Simulation summary

Q: What does r²SCAN+U give for Fe1 Ni2 O12 P3 Sr1 (Imma)?
A: The elastic constant (C11) is 232 GPa, the elastic constant (C12) is 77.1 GPa, the elastic constant (C13) is 72.0 GPa, the elastic constant (C22) is 223 GPa, the elastic constant (C23) is 61.4 GPa and the elastic constant (C33) is 214 GPa.